Computed values

MoSbBr in P-6m2, hexagonal
functional: LDA
volume per atom: 21.4 Å³/atom

O3-NaTiS2
functional: WC
N(E) within ~0.2 eV of E_F: 0.593 states/eV per atom
⟨v_F⟩: 2.752 10⁵ m/s
spin polarisation in the vicinity of the Fermi level: 25.07 %
maximum site-projected spin moment: 0.354 Bohr magnetons

In2Al2P3Sb in Amm2, orthorhombic, ordered variant in Imm2
functional: PET-MAD-S 1.6+D3(BJ) (machine-learned potential)
relative energy E_rel (reference: Cmm2 ordering): 9.831 meV atom⁻¹

TiHfO4 in F-43m, cubic
functional: r²SCAN+rVV10
volume per atom: 26.9 Å³/atom